Computed values

formula	space group	case	functional	remark	result
Si vacancy near the interface of SiO2 on the polar faces of 4H-SiC (model 4)	-	interface 2: SiO2 on C-face 4H-SiC(000-1), depth in SiC: 1.3 Å, nearest neighbors of site: 4 C	HISS	one site in one model; the defect moves or rebonds away from this site; the same calculation in HSE06 missed its lab check	U_eff (q = -2) 0.26 eV; U_eff (q = -3) 0.74 eV
the product complex of the gas-phase protolysis Sb(N(CH3)2)3 + HCOOH → Sb(N(CH3)2)2(HCOO) + HN(CH3)2	-	singlet	PW6B95-D3(BJ)//ωB97X-D3(BJ)	not checked against measurements	enthalpy at 298 K with respect to the infinitely separated reactants -81.6 kJ mol⁻¹
beta-SiC	-	interstitial Pd (Pd_i), at the lowest point of the migration energy curve	HSE06	not checked against measurements	V_rel (q = +1, E_F = VBM) 18.4 Å³; charge-state +1 relaxation volume, Fermi level pinned to the conduction band edge 17.9 Å³
amorphous In-Ga-O with In:Ga = 1:5	-	Ga atom (bonded to 4 O; 3.84 Å from the defect) at interstitial H (charge +1; as a hydroxyl; nearest metals Ga at 2.3 Å, Ga at 2.5 Å, Ga at 2.7 Å, In at 2.9 Å and In at 3.1 Å)	r²SCAN	such values missed their lab check; a learned potential made the glass	C_Q (e²qQ/h) of ⁷¹Ga 17.6 MHz; electric field gradient asymmetry parameter 0.60
thermal ALD of RuSi on Ru/Si-terminated CsCl-type RuSi(110) from RuCp2, then SiCl4, then H2	-	doses: 10 Pa for 2 s then 100 Pa for 10 s then 100 Pa for 10 s, with 5 s purges	a mean-field microkinetic model on r²SCAN+rVV10//rev-vdW-DF2 (worse than guessing on published processes)	this model missed its lab check; growth from the precursor alone may be false; the model has no sink for the precursor's carbon, so any that stays limits growth; self-limited growth, off the film's composition, with solid SiC favoured	net per-cycle Ru growth at 300 °C 0.37 atoms/nm²; net per-cycle Si growth at 300 °C 0.56 atoms/nm²
beta-Si3N4	-	Mg-P pair (Mg_Si–P_Si), charge 0, spin 1/2, about C1 symmetry, nucleus: Si with 4 N at 1.73 to 1.74 Å, 3.31 Å from the atom with the most spin	r²SCAN on HSE06 geometries	the isotropic part lacks core polarization	²⁹Si Fermi contact term 5.23 MHz; ²⁹Si anisotropic hyperfine parameter b (with A∥ = a + 2b) -0.52 MHz
orthorhombic ZrSi2	Cmcm, orthorhombic	Sc incorporated on the Si sublattice (Sc_Si), lowest of the nonequivalent sites, elemental-reference or zero-vacancy-energy bounds for the rich limits, equilibrium with other compounds disregarded	optB86b-vdW on r²SCAN geometries	not checked against measurements	defect formation energy of dissolved Sc, Zr-rich chemical potentials, bulk Sc reference -0.29 eV; defect formation energy of dissolved Sc, Si-rich chemical potentials, bulk Sc reference 0.71 eV
gaseous Ti(OMe)2	-	name: dimethoxotitanium	binary-encounter-Bethe (BEB) theory on G0W0 levels//ωB97X-D3(BJ)	not checked against measurements	total ionization cross section at an incident electron energy of 50 eV 13.5 Å²; total ionization cross section at an incident electron energy of 70 eV 14.4 Å²; total ionization cross section at an incident electron energy of 100 eV 14.3 Å²; total ionization cross section at an incident electron energy of 200 eV 11.7 Å²; total ionization cross section at an incident electron energy of 500 eV 7.06 Å²; total ionization cross section at an incident electron energy of 1000 eV 4.33 Å²
monoclinic Ga2O3	-	K incorporated on the Ga sublattice (K_Ga), charge +2, spin 2, on the Ga site with 4 O at a mean 1.84 Å, about C1 symmetry, nucleus: Ga with 6 O at 1.87 to 2.10 Å, 5.26 Å from the atom with the most spin	DD-PBE0 on HSE06 geometries	a lower, rearranged state exists; the ground state is unsure; the isotropic part lacks core polarization	A_iso(⁶⁹Ga) -25.6 MHz; ⁶⁹Ga anisotropic hyperfine parameter b (A∥ = a + 2b) 0.29 MHz
elementary step SiH3CH3* → SiH2CH3* + H* on the F-precovered (10.1 per nm²) Si-terminated RhSi(011) surface of MnP type, axes b < a < c	-	surface cell area 1.58 nm²	rev-vdW-DF2	this method missed its lab check on clean surfaces' barriers; the surface itself rearranges; the layer rearranges into a lower form than its reference; the layer has a lower arrangement that the search missed; counts from the reactant's rearranged layer; may include a further rebuilding of the surface; the barrier may be too low, as DFT didn't follow the whole path	barrier height from the adsorbed reactant to the transition state 0.09 eV
amorphous Si2N2O with NH2, OH and NH surface densities of 1.7, 3.4 and 3.4 nm⁻², respectively	-	etch step (*NH)2(*O)Si(OH) + HF(g) + HF(g) → (*NH)2SiF(OH) + *OH + HF(g) (HF breaking the Si-O back bond, with a second HF as the proton's relay), central Si with r(Si–O) = 1.62, 1.66 Å and r(Si–N) = 1.70, 1.73 Å before reaction, scissile bond 1.66 Å, A_cell = 1.18 nm²	rev-vdW-DF2//r²SCAN+rVV10	not checked against measurements; one patch of a glass that a learned potential made; one site of one small amorphous model; the surface is metastable, as it has a lower form	energy of co-adsorption of both molecules prior to reaction (exothermic negative) -1.70 eV; E(separated products) − E(separated reactants) at the best site found -0.81 eV
one Ag adatom on the Cu(111) surface biaxially compressed by 1.5%	-	-	r²SCAN+rVV10	not checked against measurements	adatom migration barrier for hopping in the most favorable direction 0.036 eV
clean (110) face of GaSb	-	reaction As(CH3)3(g) → As(CH3)2* + CH3* (dissociative adsorption; As(CH3)2 goes to the Sb atom and CH3 to the Ga atom) at two bonded surface atoms (bare Ga and bare Sb), 1.58 nm² surface cell	r²SCAN+rVV10	not checked against measurements; one fragment hasn't reached its own site; other bonds change too	reaction energy from separated reactants to product 1.21 eV
In(CH3)3* on clean IrO2(110)	-	coverage 0.83 per nm², reacted: split into InCH3 (on Ir and O), CH3 (on O) and CH3 (on Ir), 2 In-C bonds opened	vdW-DF2	distant slab atoms move, so it may depend on the cell's size; the thin slab distorts	shortest In-Ir bond length between adsorbate and surface 2.70 angstrom
anatase TiO2	-	N incorporated on the O sublattice (N_O), total spin moment of 1 μB in the +2 charge state and 0 μB in the +1 charge state, with a metastable structure in the +2 charge state	HISS	one charge is never the lowest (negative U)	mass-weighted structural difference ΔQ = (Σ m_i ΔR_i²)^½ between charge states +2 and +1 2.94 amu^½ Å; max. atomic displacement, +2/+1 0.25 angstrom
Ti at the coincidence interface between Rh(111) and bcc Ta(110)	-	one impurity atom per 0.75 nm², near-coincidence match of 6:5 surface cells, in-plane rotation 19.5°, misfit accommodated by straining the tantalum -0.4% and -2.4%	PBEsol	the same calculation in r2SCAN missed its lab check; an idealized interface, with no sites tried inside the Ta; the conductor would break within itself first	Rice-Wang change in work of separation per solute atom, solute on the Rh fracture surface (negative if embrittling) -0.41 eV
gas-phase reaction Al(CH3)I2 → Al(CH3)I + I	-	-	a collision-limit estimate on ωB97M(2)//PBE0-D3(BJ) with Lindemann falloff	not checked against measurements	log k upper limit (base 10, k in s⁻¹) at 300 °C and 100 Pa N2 -14.8
antimony-doped cubic SrTiO3 (space group Pm-3m), 6.25% Ti-site substitution, 1.0×10²¹ cm⁻³	-	neutral dopants arranged periodically, fixed undoped r2SCAN cell, without spin-orbit interaction	TASK on r²SCAN geometries	not checked against measurements; forms that distort the whole host were lower	ε_F − ε_c 0.142 eV
O-site F dopant in amorphous InGaZnO (In/Ga/Zn = 3/2/1)	-	original O coordination: 1 Ga at 1.87 Å, 2 Zn at 2.04 and 2.09 Å, 1 In at 2.10 Å, electron chemical potential at the CBM, referred to half a molecule each of F2 and O2	HSE06 (relaxed in HSE06)	a learned potential made the glass; not checked against measurements; one site in one model; includes a lasting rearrangement of the glass	charged-state formation energy (q = +1) -0.77 eV
SiH2CH3–H bond-breaking step SiH3CH3* → SiH2CH3* + H* on Si-terminated Mo3Si(110) with 3.7 N(CH3)2 nm⁻² preadsorbed	-	surface cell area 1.35 nm²	harmonic transition-state theory on r²SCAN+rVV10//rev-vdW-DF2	the same calculation in rev-vdW-DF2 missed its lab check on clean surfaces' barriers; the layer rearranges into a higher form than its reference, and a lower one may exist; the search may have missed a lower arrangement of the layer	log10 k_fwd (s⁻¹) at 200 °C 8.4; log10 k_fwd (s⁻¹) at 300 °C 9.3; log10 k_fwd (s⁻¹) at 400 °C 9.9; log10 of the reverse rate constant in s⁻¹ at 300 °C, per site at unit coverages 8.5; common logarithm of the reaction probability per surface collision from the gas phase at 300 °C, layer blocking not included 0.0
amorphous In-Ga-O with In:Ga = 1:2	-	O atom (neighbours Ga at 1.84 Å (which has 4 O), Ga at 1.91 Å (4 O), Ga at 1.94 Å (3 O); 2.43 Å from the defect) at an O vacancy (charge 0; the missing O was bonded to 2 In and 1 Ga; nearest metals Ga at 1.4 Å, In at 2.1 Å, In at 2.5 Å, Ga at 2.9 Å and Ga at 3.3 Å), spectrum broadened by 1 eV, photon energies calibrated using the experimental ZnO peak	LAK with a full core hole on r²SCAN geometries	such values missed their lab check; a learned potential made the glass	oxygen K-edge XAS onset (0.25 Mb cross-section threshold) 532.77 eV; O K-edge absorption centroid position in the 528–548 eV window 538.63 eV; energy of the 1st of 3 peaks in the oxygen K-edge X-ray absorption spectrum 534.7 eV; absorption peak position E_peak at the O K edge (peak 2 of 3) 537.5 eV; oxygen K-edge NEXAFS peak position (3rd peak out of 3) 541.0 eV
hydroxylated α-Al2O3(0001) with a bridging OH density of 15.3 nm⁻²	-	band of the O-H stretch of OH bonded to two Al (mixed with the O-H stretch of weakly hydrogen-bonded OH bonded to two Al; one mode per cell) at the reacting site before the step O-H* + (O)2MoF4* → (O)3MoF3* + HF (earlier: MoF6 binds at O-H and loses F as HF, then the grafted group loses F as HF to another O-H), cell area 1.4 nm²	r²SCAN+rVV10	such values missed their lab check in r2SCAN+rVV10; rough for a hydrogen-bonded group	anharmonic frequency (Morse estimate) 3606 cm^-1
bixbyite In2O3	Ia-3	W on In's site next to Zn on In's site, charge +2, on the In site with 6 O at 2.13 to 2.23 Å, atom: O with 1 W at 1.83 Å and 2 In at 2.37 Å, 1.8 Å from the defect	PBEsol ΔSCF on r²SCAN geometries	such values missed their lab check	binding-energy shift of the O 1s photoemission peak from its position in the defect-free material 1.43 eV
gaseous WCl5(OtBu)	-	name: (tert-butoxo)pentachlorotungsten	ωB97M-V//ωB97X-D3(BJ)	-	Cl 3p AO contribution to the ionized MO (vertical ionization) 99 %; RMS radius of the orbital vacated by vertical ionization 2.1 angstrom